Simulation summary

cubic antiperovskite Ca3PbO
functional: vdW-DF-cx
bulk modulus B: 58 GPa

In2AlP3 [#119]
functional: PBEsol
bulk modulus B: 73 GPa

LaIn3 [#221]
functional: CHGNet 0.3.0 (machine-learned potential)
bulk modulus B: 45 GPa

Ga6P5As [#21]
functional: GFN1-xTB (tight binding)
bulk modulus B: 67 GPa

CaAl2ZrO6 [#123]
functional: SevenNet-0 (machine-learned potential)
bulk modulus B: 200 GPa

AgI [Fm-3m]
functional: PBEsol
bulk modulus B: 47 GPa
measured: bulk modulus 26 GPa (B1, 298 K, high-pressure phase, extrapolated to zero pressure, Birch-Murnaghan fit with K0' assumed 5.4, high-pressure X-ray diffraction)

SrFeNO2 [#123]
functional: PET-OMat-S (machine-learned potential)
bulk modulus B: 104 GPa

Rh3Ge2Se2 [#166]
functional: r2SCAN
bulk modulus B: 119 GPa

CdHgCl4 [#12]
functional: PET-OMAD-S+D3(BJ) (machine-learned potential)
bulk modulus B: 25 GPa

NbWSSe3 [P3m1]
functional: GFN1-xTB (tight binding)
bulk modulus B: 53 GPa

MoCrC2 [#194]
functional: PET-OMat-S (machine-learned potential)
bulk modulus B: 349 GPa

TaNb [#65], keeping the TaMo lattice
functional: PET-OMat-S (machine-learned potential)
bulk modulus B: 241 GPa